Calculated properties

- CsCl-type MnHg (Pm-3m): PBE density of electronic states g(E) within roughly 0.4 eV on either side of the Fermi level 0.611 states/eV per atom, maximum local spin moment 3.816 μB; vs observed: ordered moment = 3.7 μB (powder, for Mn, neutron diffraction)
- HfZr2N3 (P-3m1), O substituting for N (next to 3 Hf and 3 Zr), 1 in 12: PBEsol density of electronic states g(E) within roughly 0.4 eV on either side of the Fermi level 0.312 states/eV per atom
- zirconium nitride (P63/mmc), Nb replacing Zr (Nb(Zr)), substituted fraction x = 1/18: optB88-vdW density of electronic states g(E) within roughly 0.4 eV on either side of the Fermi level 0.288 states/eV per atom
- VIr3 (I4/mmm), neutral Ir-site vacancy (v(Ir)) (site 1 of 2), supercell of 32 atoms: PBEsol density of electronic states g(E) within roughly 0.4 eV on either side of the Fermi level 0.862 states/eV per atom
- Hf3TiCN3 (P4mm): rSCAN density of electronic states g(E) within roughly 0.4 eV on either side of the Fermi level 0.299 states/eV per atom
- TaSiC2 (P63mc), neutral C-site vacancy (V(C)) (next to 1 Si and 3 Ta), supercell of 32 atoms: PBEsol density of electronic states g(E) within roughly 0.4 eV on either side of the Fermi level 0.342 states/eV per atom
- Sc3Ta3Al2N2 (Amm2), Zn replacing Al (Zn(Al)) (11-fold site), substituted fraction x = 1/6: PBEsol density of electronic states g(E) within roughly 0.4 eV on either side of the Fermi level 0.567 states/eV per atom
- PtPd2NiSi4 (P4mm), under -2.4% of biaxial strain in the (001) plane: PBE density of electronic states g(E) within roughly 0.4 eV on either side of the Fermi level 0.272 states/eV per atom
- NdBi2O4Br (P4/mmm), Pb replacing Bi (Pb(Bi)), substituted fraction x = 1/8: r2SCAN density of electronic states g(E) within roughly 0.4 eV on either side of the Fermi level 0.436 states/eV per atom, spin polarization P close to the Fermi level 95.95 %, total spin magnetic moment of the cell 11 μB, maximum local spin moment 2.511 μB
- CoNiSi4 (R-3m), neutral Ni vacancy, 24-atom cell: PBEsol density of electronic states g(E) within roughly 0.4 eV on either side of the Fermi level 0.262 states/eV per atom
- HfNbCN (R3m), Zr replacing Nb (Zr(Nb)), substituted fraction x = 1/7: PBEsol density of electronic states g(E) within roughly 0.4 eV on either side of the Fermi level 0.299 states/eV per atom
- Si4GeC3 (P-43m), N replacing C (N(C)), 8.33% N doping: revTPSS density of electronic states g(E) within roughly 0.4 eV on either side of the Fermi level 0.063 states/eV per atom
- LaYPd5Zn5 (P3m1), neutral Zn-on-Pd antisite (next to 3 La, 3 Pd and 6 Zn), 36-atom cell: r²SCAN+SOC density of electronic states g(E) within roughly 0.4 eV on either side of the Fermi level 0.403 states/eV per atom
- TiNbAl6 (C2/m), neutral Al-site vacancy (V(Al)) (next to 8 Al, 2 Nb and 2 Ti), supercell of 24 atoms: PBE density of electronic states g(E) within roughly 0.4 eV on either side of the Fermi level 0.486 states/eV per atom
- Ti3VSi2Ge2 (Pmmm), Al substituting for Ge, under -1.6% of biaxial strain in the (001) plane (on the ordered crystal's own axes), 25% Al: PBE density of electronic states g(E) within roughly 0.4 eV on either side of the Fermi level 0.707 states/eV per atom
- Ga3AsSb2 (P3m1), biaxial ε∥ = +3% in (0001) ∥ {111}_cubic: LDA (remark: doubtful) density of electronic states g(E) within roughly 0.4 eV on either side of the Fermi level 0.062 states/eV per atom
- PdNiGe (Pmn21), neutral Pd-site vacancy (V(Pd)) (site 2 of 2), supercell of 24 atoms: PBE density of electronic states g(E) within roughly 0.4 eV on either side of the Fermi level 0.429 states/eV per atom
- TiVCu3In3 (P4mm), neutral V vacancy, 32-atom cell: revPBE density of electronic states g(E) within roughly 0.4 eV on either side of the Fermi level 0.623 states/eV per atom, spin polarization P close to the Fermi level 5.06 %, total spin magnetic moment of the cell 6.024 μB, maximum local spin moment 1.901 μB
- TiTaAl4 (Amm2), Zr substituting for Ti, 16.7% Zr: PBE density of electronic states g(E) within roughly 0.4 eV on either side of the Fermi level 0.433 states/eV per atom
- HfTiGeSi3 (C2): r2SCAN density of electronic states g(E) within roughly 0.4 eV on either side of the Fermi level 0.326 states/eV per atom
- TiZrGeSi3 (C222): r²SCAN+D3(BJ)-ATM density of electronic states g(E) within roughly 0.4 eV on either side of the Fermi level 0.326 states/eV per atom
- NbWMo2Se8 (P-6m2), neutral Se vacancy (site 3 of 4), 36-atom cell: rev-vdW-DF2 density of electronic states g(E) within roughly 0.4 eV on either side of the Fermi level 0.299 states/eV per atom
- zirconium carbide (P63/mmc): LDA (remark: doubtful) density of electronic states g(E) within roughly 0.4 eV on either side of the Fermi level 0.178 states/eV per atom
- Ti2ZrSSe5 (P3m1), neutral interstitial Se (Se(i)), supercell of 36 atoms: GFN1-xTB (tight binding) density of electronic states g(E) within roughly 0.4 eV on either side of the Fermi level 0.903 states/eV per atom